Computed values

r2SCAN+rVV10//rev-vdW-DF2 gives SiH4 adsorbate on tetragonal MoSi2(112) (Si termination) precovered with PF3 at 4.0 nm⁻² (1.24 nm² cell) (remark: the same calculation in rev-vdW-DF2 missed its lab check on clean surfaces; the surface itself rearranges; the layer rearranges into a lower form than its reference; an adsorbed state may be short-lived; the layer has a lower arrangement that the search missed; the search may have missed a lower arrangement of the layer) an E_ads (negative if bound) of -0.35 eV and an E_ads − E_ads(clean surface), positive if weaker of -0.13 eV.

DFT-r2SCAN predicts that the recoil ejection of Br from the surface of rearranged form of amorphous InGaZnO4 with OH, then modified (OH replaced by Br: 0.9 per nm²) (kick along the outward normal to the Br atom, which has 1 Br-In bond to the surface and is outermost, 1.16 nm² cell at 0 K) (remark: a learned potential made the glass) has a bromine–indium bond length to the surface before the kick of 2.57 Å, a Bader charge on the kicked Br atom before the kick of -0.60 e and an average QTAIM charge of the In atoms directly bonded to it before the impulse of 1.86 e.

r2SCAN+rVV10 gives the removal of one surface atom as TiCl4(g) on rearranged form of bare C54-TiSi2(001), after adsorbing 7.7 Cl per nm² (1.57 nm² cell) (remark: not checked against measurements; a rebuilt layer, which a real surface needn't reach; an upper bound) a removal energy at the easiest site found, with any ligands taken from the surface of 1.62 eV.

RPBE//r2SCAN+rVV10 predicts that the removal of one surface atom as HfF(g) on initially unpassivated HfN(100) with fluorine adsorbed to an areal density of 7.4 atoms/nm² (0.81 nm² cell) (remark: not checked against measurements; an upper bound; r2SCAN+rVV10's magnetism here may be an artefact) has a removal energy at the easiest site found, with any ligands taken from the surface of 5.68 eV.

LC-ωPBE-D3(BJ)/SMD//B3LYP-D4 predicts that the cleavage of the Ge–Ge bond in GeH2(GeH3)-GeH3 (Ge cluster model) by HF in aqueous solution (2 further explicit waters, etchant at 1 mol/L, direct path with no adduct) (remark: this method missed its lab check; the change with temperature is unreliable; ωB97M-V's barriers for Ge and SiGe are far above those from measured etch rates) has a log10 of the reaction rate per bond in 1/s from the Eyring equation at 80 °C with 1 M etchant of -15.7.

rev-vdW-DF2 gives an ordered monolayer of the phosphonic acid C10H6F17O3P (R-PO(OH)2 → RPO3H* + H*, R = 1H,1H,2H,2H-perfluorodecyl, H* on a surface anion) on bare rutile GeO2(110) (remark: not checked against measurements; sensitive to the slab's thickness; a small difference, which magnifies errors; at one density or more, protons moved, so the layer isn't quite the equation's product) a differential reaction energy per molecule from 2.24 to 2.80 molecules/nm² (negative = favorable) of -3.4 eV.

r2SCAN on r2SCAN+rVV10 geometries gives Zn-doped γ-InSe (space group R3m), 2% Zn on the In sublattice, 3.4×10²⁰ cm⁻³ (bulk layered crystal, periodic array of neutral dopants, site beside 3 Se and 1 In (in its layer's lower half, along z), at the undoped r2SCAN+rVV10 lattice, site symmetry 3m, no spin-orbit coupling) (remark: not checked against measurements; another form is close in energy, and other methods may prefer it) a Fermi velocity relative to that of the undoped band, corrected for supercell zone folding of 0.98, a spectral weight of the band crossing E_F after unfolding of 83 %, a zinc admixture in the band at the Fermi energy of 2.6 % and a host band weight on the substitution site before doping (at the Fermi surface) of 0.6 %.

harmonic transition-state theory on RPBE//rev-vdW-DF2 predicts that the elementary step Ir(C2H4)2* + * → Ir(C2H4)* + C2H4* on Ir(100) has a log10 k_b (s⁻¹ per site, unit coverages) at 300 °C of 7.5.

DFT-PBEsol gives a Ni monomer on W(211) a distance to the closest W atom at the energetically most favorable site of 2.36 Å, a vertical adatom height in the most favourable adsorption site, referenced to the clean surface's outermost atom of 0.98 Å, a Bader charge at the most stable site of -0.39 e and an adatom spin moment magnitude (Hirshfeld) at the preferred adsorption site of 0.00 μB.

PBEsol on r2SCAN geometries predicts that the Nb(i) defect in orthorhombic RhSi (rhodium silicide) [Pnma] (remark: not checked against measurements; it pushes an atom of Rh off its site) has a dissolution energy of Nb, referenced to bulk Nb of 3.85 eV.

transition-state theory on r2SCAN+rVV10 predicts that the reaction H2O(g) + CH3* → OH* + CH4(g) (exchange with a surface group; the molecule's H atom bonds to the surface group's C atom, and the rest of the molecule stays on the surface) at a surface In atom on otherwise clean (10-10)-oriented InN surface (a neighbouring N bears H, 1.61 nm² cell) (remark: not checked against measurements) has a log10 of the reaction rate per free site in s⁻¹ from the gas at 1 Torr and 400 °C of 3.5, a log10 of the reaction rate per free site in s⁻¹ from the gas at 1 Torr and 550 °C of 3.4, a log10 of the reaction rate per free site in s⁻¹ from the gas at 1 Torr and 700 °C of 3.3, a log10 of the surface reaction rate constant in s⁻¹, starting from the adsorbed state, at 400 °C of 7.6, a log10 of the surface reaction rate constant in s⁻¹, starting from the adsorbed state, at 550 °C of 8.6 and a log10 of the surface reaction rate constant in s⁻¹, starting from the adsorbed state, at 700 °C of 9.3.

DFT-PBEsol predicts that cation-deficient wurtzite Zn0.67Mg0.33O with 2.08% of cation sites vacant to compensate In on 4.17% of cation sites (stress-free, one quasi-random Zn29Mg16In2O48 cell, uniform polarization reversal through the layered hexagonal structure) (remark: not checked against measurements) has a barrier height for polarization switching of 36.7 meV per formula unit, a reaction energy of polarization switching, E_final − E_initial, without dopant rearrangement of -0.1 meV per formula unit and a P_s = ΔP/2 along the c axis of 76.0 μC cm⁻².

HSE06-D3(BJ)//r2SCAN+rVV10 gives the ligand transfer F* + Sn(acac)2 → acac* + SnF(acac), which hands acac to a top Al atom (originally bonded to 2 O and 2 F) on (0001) surface of fluorinated α-Al2O3, 10.2 F atoms/nm² (1.37 nm² cell) (remark: r2SCAN+rVV10 missed its lab check on barriers; a lower path may exist; the saddle covers only part of the step; the saddle may be that of another motion; the starting site has a lower form) an activation barrier relative to the adsorbed state of 0.15 eV, a saddle-point energy relative to the separated reactants of -0.43 eV and a reverse reaction barrier with the products still adsorbed of 2.02 eV.

RPBE//rev-vdW-DF2 predicts that SiH2Cl on the Si-terminated tetragonal WSi2(112) surface at an initial Br coverage of 6.4 atoms/nm² (1.24 nm² cell) (remark: the same calculation in rev-vdW-DF2 missed its lab check on clean surfaces; the surface itself rearranges; the layer rearranges into a higher form than its reference, and a lower one may exist; the layer has a lower arrangement that the search missed) has a reaction energy to form it from the gases SiH4, HCl and H2 of 0.22 eV and an E_ads − E_ads(clean surface), positive if weaker of 1.42 eV.

PBEsol on r2SCAN geometries gives Cr diffusion via vacancies in cubic ZrC (zirconium monocarbide) [Fm-3m] (on Zr's site, paired with a vacancy of Zr, rich limits set by the pure elements or spontaneous vacancies, ignoring other compounds) (remark: the same calculation in r2SCAN missed its lab check; a lower path may be missing; diffusion in real samples may be far faster) a Q with thermal equilibrium vacancies (Zr-rich limit) of 11.02 eV and a Q with thermal equilibrium vacancies (C-rich limit) of 10.05 eV.

DFT-r2SCAN predicts that an O atom (bonded to 3 Ga; to 3 Ga and 1 Zn without the defect; 2.93 Å from the defect) at interstitial H (charge -1; as H on metal; nearest metals Ga at 1.5 Å, Zn at 2.3 Å, Ga at 3.1 Å, Ga at 3.2 Å and Ga at 3.2 Å) in amorphous InGaZnO_x (In/Ga/Zn molar ratio 1/2/1) (remark: not checked against measurements; a learned potential made the glass; usually not the lowest form at this charge; without the cell's charged background, about 0.2 eV higher per unit of positive charge; with the core hole its sign may differ) has an O 1s binding energy shift in the initial-state approximation, relative to the O mean in the pristine film of 0.49 eV and a ΔE_B(O 1s, initial state) with respect to the same site in the defect-free cell of 0.54 eV.